compound & space group & case & functional & remark & result \\
\hline
ordered Si$_{0.5}$Sn$_{0.5}$ & R3m, no. 160 & Sn-site Sb (site 2 of 5), Sb doping level: 20% & r2SCAN & - & a 4.325 Å; c lattice constant 51.10 Å; ⟨d$_{NN}$⟩ (dopant site, 4-fold coordination) 2.607 Å; ΔV$_{atom}$/V$_{atom}$ 1.549 % \\
Ti1 V5 & Cmmm, no. 65 & - & r²SCAN+D3(BJ) & - & N(E) within ~0.2 eV of E$_{F}$ 1.588 states/eV per atom \\
Ag2 Au4 Pt9 & P$\bar{1}$, no. 2 & - & PBEsol & - & cell volume per atom 15.6 Å3/atom \\
4Hb-tantalum(IV) selenide & P6$_{3}$/mmc, no. 194 & Ta-site In (site 1 of 2), 1-in-16 replacement & r²SCAN+D3(BJ) & doubtful: the cells may differ in a second way, such as a distortion that only some of them made, so their differences needn't come from the stated change & substitution energy 2.00 eV \\
Hf1 Pd1 Sb1 & Pnma, no. 62 & (0 1 0) face, 10.9 Å thin film & HSE06 & doubtful: it includes the strain energy of another functional's geometry & surface energy γ 1.23 J/m2 \\
RbBS2 & R-3c & (11-20) surface, 7.9 Å film & PBEsol & - & ionization potential 4.06 eV \\
Hf1 N3 Nb1 Ta1 & P3m1, no. 156 & neutral O in an interstitial position, periodic cell with 48 atoms & SOGGA & - & N(E) within ~0.4 eV of E$_{F}$ 0.278 states/eV per atom \\
Mo1 Nb2 Se2 Te4 & P3m1, no. 156 & Te-site Bi (site 3 of 4), 1-in-16 replacement & r²SCAN+SOC & doubtful: it includes the strain energy of another functional's geometry & substitution energy 1.02 eV \\